| crystal | system | method | remark | result |
|---|---|---|---|---|
| the reaction HCl* → Cl* + H* on Ru(0001) precovered with 7.9 Cl per nm² | 1.02 nm² cell | RPBE//rev-vdW-DF2 | it binds differently on the clean surface; the clean surface's value is doubtful | ΔETS relative to the clean surface (gas-phase reference for both) 0.98 eV |
| adsorbate-free Mo(110) | surface Mo atom (bonded to 10 Mo, and to N of the adsorbate; 0.1 Å above the adsorbate-free surface's top heavy atom; one of 4 alike) beside reacted Mo(NtBu)2(NMe2)2 (split into C10H24MoN3 (on Mo) and C2H6N (on Mo)), areal coverage of 0.65 per square nanometer | RPBE ΔSCF on r²SCAN+rVV10 geometries | its lab check passed, but had no case like this; other products may be lower | Mo 3d5/2 core-level binding energy relative to EF (calibrated against one experimental peak) 227.79 eV; ΔBE(Mo 3d5/2) vs. the substrate peak -0.11 eV |